Calculated properties

1. reaction IrCp(CO)2* + H* → Ir(CO)2* + CpH* on Ir(211): optB88-vdW//rev-vdW-DF2 (remark: the same calculation in rev-vdW-DF2 missed its lab check; a pose with a barely broken bond is lower; the saddle is only one stage's, and another may be higher; DFT didn't follow the whole path) activation barrier from the separately adsorbed reactants 0.90 eV
2. reaction CH<sub>2</sub>CHCHO* + O* → CHCHCHO* + OH* on the Cu(111) surface: optB88-vdW//rev-vdW-DF2 (remark: the same calculation in rev-vdW-DF2 missed its lab check) activation barrier from the separately adsorbed reactants 1.06 eV